Crystal	Case	Functional	Remark	Thermodynamically stable charge state for all Fermi levels in the gap of amorphous InGaZnO4 [e]
O-site C with added H close to the a-HfO2/a-InGaZnO4 interface	depth in a-InGaZnO4 = 6.1 Å, relative to interface 1	r²SCAN	one site in one model; shallow levels aren't counted; the passivant doesn't stay bonded at the defect; includes a wider rearrangement of the stack; its depth differs with its charge	7
O-site C with added H close to the a-SiO2/a-InGaZnO4 interface	depth in a-InGaZnO4 = 1.7 Å, relative to interface 1	r²SCAN	one site in one model; shallow levels aren't counted; the passivant doesn't stay bonded at the defect; a nearby site is lower; a lower state of another sort isn't counted; includes a wider rearrangement of the stack; its depth differs with its charge	7